Calculated properties

- In3P2Sb (I-4m2): evGW0@r2SCAN calculated bandgap energy 0.51 eV